DFT results

Task: estimate the WC result for the (010) surface of Ba2LaNbO6 (C2/m) (6.1 Å film).
Answer: conduction band minimum below the vacuum level 1.6 eV